free-standing ZrO2 slab (parent phase: polar orthorhombic Pca21, orientation: (101), cation layers: 7), bulk polarization along c, pristine surfaces by one-shot HSE06 on r2SCAN+rVV10 orbitals and geometries (remark: not checked against measurements; it may have no barrier to the lower form; only metastable; the k-mesh can miss a band edge) => depth of the conduction band minimum below the vacuum level of the positive polar face 1.31 eV